Simulation summary

[r2SCAN meta-GGA] KNa(IO3)2 (P21/c): calculated Eg = 4.31 eV
[HSE06 hybrid DFT] rhombohedral AgZnF₃ (R3̄c): calculated Eg = 3.74 eV
[r2SCAN meta-GGA] triclinic AlPN₂ (P1̄): calculated Eg = 2.40 eV
[HSE06 hybrid DFT] hexagonal KSmCu₂As₂ (P6₃/mmc) (remark: 4f levels left out): calculated Eg = 0.00 eV
[r2SCAN+rVV10] trigonal Rb₂KGe₃Cl₉ (P3c1): calculated Eg = 3.48 eV
[r2SCAN+rVV10] orthorhombic CsZnCl₃ (Amm2): calculated Eg = 4.24 eV
[r2SCAN meta-GGA] ScFeGe (P-62m): calculated Eg = 0.00 eV
[r2SCAN+rVV10] elpasolite cesium sodium lanthanum bromide (Fm3̄m): calculated Eg = 4.60 eV